At the rev-vdW-DF2 level, TaW2MoS8 (Pmm2) shows an average DOS within approximately ±0.4 eV of the Fermi level of 0.216 states/eV per atom. At the PBE level, hexagonal Y-Ni-Al compound YNi$_2$Al$_3$ (P6/mmm) (-4.5% (11$\bar{2}$0) biaxial strain, out-of-plane dimension fixed) (remark: doubtful: the average over energy may be far from the value at the Fermi level itself, and can even change the other way) shows an average DOS within approximately ±0.4 eV of the Fermi level of 0.456 states/eV per atom. According to LDA, trigonal lithium niobite (LiNbO$_2$) (P3m1) has an average DOS within approximately ±0.4 eV of the Fermi level of 0.265 states/eV per atom. According to LDA, hexagonal niobium tungsten molybdenum sulfide (NbWMo$_2$S$_8$) (P$\bar{6}$m2) (at 1 GPa) has an average DOS within approximately ±0.4 eV of the Fermi level of 0.185 states/eV per atom. According to WC, monoclinic hafnium niobium nitride (HfNb$_2$N$_3$) (P2/m) (at 10 GPa) has an average DOS within approximately ±0.4 eV of the Fermi level of 0.387 states/eV per atom. According to LAK, orthorhombic zirconium tantalum silicide (ZrTaSi$_2$) (Pmc2$_1$) has an average DOS within approximately ±0.4 eV of the Fermi level of 0.400 states/eV per atom. According to SCAN, tetragonal Nb$_4$NaO$_5$F (P4/mmm) ((001) biaxial strain, ε = -2%) has an average DOS within approximately ±0.4 eV of the Fermi level of 0.199 states/eV per atom. According to PBE, trigonal SnW$_3$SSe$_7$ (P3m1) ((0001) biaxial strain, ε = -1.6%) has an average DOS within approximately ±0.4 eV of the Fermi level of 0.169 states/eV per atom. At the PBEsol level, tetragonal lanthanum manganese iron silicide (La$_4$MnFe$_3$Si$_4$) (P$\bar{4}$m2) shows an average DOS within approximately ±0.4 eV of the Fermi level of 0.931 states/eV per atom, a spin polarization near the Fermi level of -18.81 % and a maximum spin magnetic moment on a single atom of 1.300 Bohr magnetons. At the r2SCAN level, orthorhombic lanthanum lutetium aluminum selenide (La$_2$LuAl$_3$Se$_9$) (Cmmm) (at 6 GPa) (remark: doubtful) shows an average DOS within approximately ±0.4 eV of the Fermi level of 0.097 states/eV per atom. According to PBEsol, orthorhombic Rh-Co compound RhCo$_{11}$ (Pmm2) ((100) biaxial strain, ε = +1.5%) has an average DOS within approximately ±0.4 eV of the Fermi level of 1.062 states/eV per atom, a spin polarization near the Fermi level of -42.40 %, a maximum spin magnetic moment on a single atom of 1.680 Bohr magnetons, an E(ε) − E(0) of 6.083 meV/atom and a half-trace of the in-plane stress tensor (compression negative) of 6.296 GPa. At the r²SCAN+D3(BJ)-ATM level, HfNbTi2O8 (Cmm2) (+4.5% shear strain between [100] and [001]) (remark: doubtful) shows an average DOS within approximately ±0.4 eV of the Fermi level of 0.294 states/eV per atom and a spin polarization near the Fermi level of 70.57 %. According to PBE, orthorhombic zirconium ruthenium cobalt germanide (ZrRuCo$_5$Ge$_6$) (Cmm2) ((010) biaxial strain, ε = +1.5%) has an average DOS within approximately ±0.4 eV of the Fermi level of 0.801 states/eV per atom. According to rev-vdW-DF2, monoclinic MoHf$_2$WS$_5$Se$_3$ (Pm) has an average DOS within approximately ±0.4 eV of the Fermi level of 0.540 states/eV per atom. According to PBEsol, HfTi5C3N3 (Cm) (+2.4% biaxial strain in the (100) plane) has an average DOS within approximately ±0.4 eV of the Fermi level of 0.312 states/eV per atom, an E(ε) − E(0) of 21.69 meV/atom and a half-trace of the in-plane stress tensor (compression negative) of 13.67 GPa. At the optB88-vdW level, rhombohedral lithium iron nickel oxide (Li$_2$FeNi$_3$O$_8$) (R$\bar{3}$m) shows an average DOS within approximately ±0.4 eV of the Fermi level of 0.444 states/eV per atom and a maximum spin magnetic moment on a single atom of 1.248 Bohr magnetons. According to LDA, trigonal Si$_2$CGe (P3m1) has an average DOS within approximately ±0.4 eV of the Fermi level of 0.188 states/eV per atom. At the PBEsol level, orthorhombic strontium hafnium ruthenium germanide (SrHfRu$_2$Ge$_2$) (Pmn2$_1$) (under uniaxial strain of -1% in the [010] direction) shows an average DOS within approximately ±0.4 eV of the Fermi level of 0.598 states/eV per atom. At the PBE level, orthorhombic tungsten ruthenium iridium oxide (WRuIr$_2$O$_8$) (Pmmm) ((001) biaxial strain, ε = -4.5%) shows an average DOS within approximately ±0.4 eV of the Fermi level of 0.459 states/eV per atom and a half-trace of the in-plane stress tensor (compression negative) of -36.40 GPa. According to LDA, WMo3N4 (P-6m2) has an average DOS within approximately ±0.4 eV of the Fermi level of 0.395 states/eV per atom and an energy relative to the ordered P$\bar{3}$m1 structure of -0.183 meV/atom. According to LDA, trigonal In$_2$PI (P3m1) ((0001) biaxial strain, ε = +0.8%) has an average DOS within approximately ±0.4 eV of the Fermi level of 0.220 states/eV per atom. At the r2SCAN level, trigonal tin copper oxide (SnCu$_5$O$_6$) (P3m1) shows an average DOS within approximately ±0.4 eV of the Fermi level of 0.955 states/eV per atom. At the PBEsol level, WMoGe2Si2 (Cm) (+2% biaxial strain in the (001) plane, other dimensions held) shows an average DOS within approximately ±0.4 eV of the Fermi level of 0.213 states/eV per atom, an E(ε) − E(0) of 17.73 meV/atom and a half-trace of the in-plane stress tensor (compression negative) of 9.629 GPa. According to r²SCAN+rVV10, monoclinic tantalum tungsten nitride (TaWN$_2$) (Cm) ((001) biaxial strain, ε = +1.6%) has an average DOS within approximately ±0.4 eV of the Fermi level of 0.407 states/eV per atom.